DFT results

Sc3Mg2Al (P4/mmm, no. 123) by DFT-r2SCAN => abs(CQ) for Al 3.64 MHz, Al NQR frequency ν_NQR (highest line) 1.09 MHz